Computed values

Compound	System	Method	Remark	Result
CH₃F precursor or reactant on a fluorinated α-Al₂O₃(0001) surface with 15.3 bridging fluorine atoms per nm²	0.73 intact molecules per nm²	r2SCAN+rVV10	-	slab deformation energy 0.01 eV; adsorbate distortion energy 0.00 eV; interaction energy between the distorted adsorbate and distorted surface -0.22 eV; nonlocal vdW term of the adsorption energy -0.11 eV; ΔZPVE upon adsorption 0.03 eV; maximum harmonic frequency of the adsorbate 3120 cm⁻¹
benzene adsorbed on bare monoclinic ZrO2(-111)	0.75 intact molecules per nm²	r2SCAN+rVV10	-	slab deformation energy 0.14 eV; adsorbate distortion energy 0.01 eV; interaction energy between the distorted adsorbate and distorted surface -1.05 eV; nonlocal vdW term of the adsorption energy -0.44 eV
Mo(NtBu)2(NMe2)2 adsorbed on amorphous HfO2 with 6.7 OH per nm²	0.42 intact molecules per nm²	r2SCAN+rVV10	one small patch, and a learned potential made the glass; at best metastable, as a reacted form is lower in r2SCAN+rVV10	slab deformation energy 0.66 eV; adsorbate distortion energy 1.15 eV; interaction energy between the distorted adsorbate and distorted surface -3.51 eV; nonlocal vdW term of the adsorption energy -1.12 eV
C₂H₄ on fluorinated r-TiO₂(110) with terminal and bridging F densities of 5.2 and 5.2 nm⁻²	0.87 intact molecules per nm²	r2SCAN+rVV10	the surface is metastable, as it has a lower form	slab deformation energy 0.01 eV; adsorbate distortion energy 0.00 eV; interaction energy between the distorted adsorbate and distorted surface -0.24 eV; nonlocal vdW term of the adsorption energy -0.14 eV; ΔZPVE upon adsorption 0.02 eV; maximum harmonic frequency of the adsorbate 3221 cm⁻¹
BuNH2 adsorbed on amorphous SiO2 with 4.1 Si-CH3 per nm²	0.69 intact molecules per nm²	r2SCAN+rVV10	one small patch, and a learned potential made the glass	slab deformation energy 0.01 eV; adsorbate distortion energy 0.01 eV; interaction energy between the distorted adsorbate and distorted surface -0.63 eV; nonlocal vdW term of the adsorption energy -0.39 eV
HCl/In₀.₅Ga₀.₅As(110), clean surface	0.69 intact molecules per nm²	r2SCAN+rVV10	the alloy is an ordered stand-in; at best metastable, as a reacted form is lower in r2SCAN+rVV10	slab deformation energy 0.07 eV; adsorbate distortion energy 0.10 eV; interaction energy between the distorted adsorbate and distorted surface -0.70 eV; nonlocal vdW term of the adsorption energy -0.14 eV; ΔZPVE upon adsorption 0.02 eV; maximum harmonic frequency of the adsorbate 1841 cm⁻¹
CH3COOH adsorbed on clean Cu₂O(111)	0.81 intact molecules per nm²	r2SCAN+rVV10	-	slab deformation energy 0.46 eV; adsorbate distortion energy 0.38 eV; interaction energy between the distorted adsorbate and distorted surface -2.44 eV; nonlocal vdW term of the adsorption energy -0.22 eV
NH2 adsorbed on bare Pt(111)	coverage 0.94 per nm², intact	r2SCAN+rVV10	the program warned about an electronic state	slab deformation energy 0.27 eV; adsorbate distortion energy 0.04 eV; interaction energy between the distorted adsorbate and distorted surface -3.00 eV; nonlocal vdW term of the adsorption energy -0.18 eV; ΔZPVE upon adsorption 0.22 eV; maximum harmonic frequency of the adsorbate 3540 cm⁻¹
HF adsorbed on bare diamond(100), with symmetric dimers (2×1)	coverage 0.99 per nm², intact	r2SCAN+rVV10	a lower magnetic state wasn't used	slab deformation energy 0.01 eV; adsorbate distortion energy 0.01 eV; interaction energy between the distorted adsorbate and distorted surface -0.24 eV; nonlocal vdW term of the adsorption energy -0.08 eV; ΔZPVE upon adsorption 0.04 eV; maximum harmonic frequency of the adsorbate 3772 cm⁻¹
NO on OH-terminated hexagonal La₂O₃(0001) with 10.0 OH per square nanometre	0.83 intact molecules per nm²	r2SCAN+rVV10	one of several forms of this termination; the surface is metastable, as it has a lower form	slab deformation energy 0.05 eV; adsorbate distortion energy 0.00 eV; interaction energy between the distorted adsorbate and distorted surface -0.47 eV; nonlocal vdW term of the adsorption energy -0.14 eV; ΔZPVE upon adsorption 0.03 eV; maximum harmonic frequency of the adsorbate 1857 cm⁻¹
HF adsorbed on bare Si(111), with adatoms and rest atoms (2×2)	coverage 0.65 per nm², intact	r2SCAN+rVV10	at best metastable, as a reacted form is lower in r2SCAN+rVV10	slab deformation energy 0.02 eV; adsorbate distortion energy 0.04 eV; interaction energy between the distorted adsorbate and distorted surface -0.46 eV; nonlocal vdW term of the adsorption energy -0.05 eV; ΔZPVE upon adsorption 0.04 eV; maximum harmonic frequency of the adsorbate 3299 cm⁻¹
Hf(NEt2)4 adsorbed on TiN(111), with a full layer of NH in the places of the next N	0.68 intact molecules per nm²	r2SCAN+rVV10	an idealized termination	slab deformation energy 0.02 eV; adsorbate distortion energy 0.09 eV; interaction energy between the distorted adsorbate and distorted surface -1.17 eV; nonlocal vdW term of the adsorption energy -0.95 eV
HF adsorbed on the hydroxylated bixbyite Y₂O₃ (111) surface (3.1 bridging OH nm⁻²)	0.52 intact molecules per nm²	r2SCAN+rVV10	at best metastable, as a reacted form is lower in r2SCAN+rVV10; a bond of the surface opens	slab deformation energy 0.40 eV; adsorbate distortion energy 0.19 eV; interaction energy between the distorted adsorbate and distorted surface -1.18 eV; nonlocal vdW term of the adsorption energy -0.06 eV; ΔZPVE upon adsorption 0.07 eV; maximum harmonic frequency of the adsorbate 2418 cm⁻¹
atomic O adsorbed on bare CoSi2(111), ending in a Si-Co-Si trilayer	coverage 0.91 per nm²	r2SCAN+rVV10	a bond of the surface opens	slab deformation energy 0.51 eV; interaction energy between the distorted adsorbate and distorted surface -6.39 eV; nonlocal vdW term of the adsorption energy -0.14 eV; ΔZPVE upon adsorption 0.08 eV; maximum harmonic frequency of the adsorbate 673 cm⁻¹
H₂O₂/InP(110), clean surface	0.68 intact molecules per nm²	r2SCAN+rVV10	at best metastable, as a reacted form is lower in r2SCAN+rVV10	slab deformation energy 0.10 eV; adsorbate distortion energy 0.11 eV; interaction energy between the distorted adsorbate and distorted surface -1.17 eV; nonlocal vdW term of the adsorption energy -0.14 eV; ΔZPVE upon adsorption 0.03 eV; maximum harmonic frequency of the adsorbate 3333 cm⁻¹
Hf(NMe2)4 adsorbed on hydroxylated wurtzite ZnO(0001), with 5.6 bridging OH per nm²	coverage 0.92 per nm², intact	r2SCAN+rVV10	the slab has an unscreened polarization field; a bond of the surface opens	slab deformation energy 2.12 eV; adsorbate distortion energy 2.20 eV; interaction energy between the distorted adsorbate and distorted surface -7.66 eV; nonlocal vdW term of the adsorption energy -1.06 eV
BCl₃ adsorption on Ge(100)-2×1 with a single H on each atom of every dimer	0.78 intact molecules per nm²	r2SCAN+rVV10	-	slab deformation energy 0.15 eV; adsorbate distortion energy 0.58 eV; interaction energy between the distorted adsorbate and distorted surface -1.02 eV; nonlocal vdW term of the adsorption energy -0.31 eV; ΔZPVE upon adsorption 0.01 eV; maximum harmonic frequency of the adsorbate 820 cm⁻¹
AlCl₃ on clean Cu(111)	1.14 intact molecules per nm²	r2SCAN+rVV10	-	slab deformation energy 0.05 eV; adsorbate distortion energy 1.00 eV; interaction energy between the distorted adsorbate and distorted surface -2.67 eV; nonlocal vdW term of the adsorption energy -0.47 eV; ΔZPVE upon adsorption 0.00 eV; maximum harmonic frequency of the adsorbate 521 cm⁻¹
RuO4 adsorbed on a free monolayer of MoS2	coverage 0.72 per nm², intact	r2SCAN+rVV10	-	slab deformation energy 0.00 eV; adsorbate distortion energy 0.01 eV; interaction energy between the distorted adsorbate and distorted surface -0.40 eV; nonlocal vdW term of the adsorption energy -0.26 eV; ΔZPVE upon adsorption 0.01 eV; maximum harmonic frequency of the adsorbate 983 cm⁻¹
SiCl4 adsorbed on bare Rh(111)	coverage 1.01 per nm², intact	r2SCAN+rVV10	at best metastable, as a reacted form is lower in r2SCAN+rVV10	slab deformation energy 0.04 eV; adsorbate distortion energy 0.00 eV; interaction energy between the distorted adsorbate and distorted surface -0.81 eV; nonlocal vdW term of the adsorption energy -0.56 eV; ΔZPVE upon adsorption 0.01 eV; maximum harmonic frequency of the adsorbate 613 cm⁻¹
enol-Hacac adsorbed on clean RuO₂(110)	0.85 intact molecules per nm²	r2SCAN+rVV10	the slab's magnetism is unchecked; the slab's magnetism is probably much exaggerated; at best metastable, as a reacted form is lower in r2SCAN+rVV10	slab deformation energy 2.03 eV; adsorbate distortion energy 4.68 eV; interaction energy between the distorted adsorbate and distorted surface -8.93 eV; nonlocal vdW term of the adsorption energy -0.61 eV
atomic O adsorbed on a free monolayer of WS₂	surface coverage 0.72 /nm²	r2SCAN+rVV10	-	slab deformation energy 0.08 eV; interaction energy between the distorted adsorbate and distorted surface -3.33 eV; nonlocal vdW term of the adsorption energy -0.08 eV; ΔZPVE upon adsorption 0.08 eV; maximum harmonic frequency of the adsorbate 1154 cm⁻¹
AlEt3 adsorbed on bare cubic TaN(100), distorted	0.65 intact molecules per nm²	r2SCAN+rVV10	the thin slab distorts; the surface is metastable, as it has a lower form	slab deformation energy 0.31 eV; adsorbate distortion energy 1.08 eV; interaction energy between the distorted adsorbate and distorted surface -4.04 eV; nonlocal vdW term of the adsorption energy -0.77 eV
1,2,4-triazole adsorbed on Si0.5Ge0.5(100)-(2×1), with one H on each dimer atom	0.82 intact molecules per nm²	r2SCAN+rVV10	one random arrangement of the alloy	slab deformation energy 0.01 eV; adsorbate distortion energy 0.00 eV; interaction energy between the distorted adsorbate and distorted surface -0.31 eV; nonlocal vdW term of the adsorption energy -0.17 eV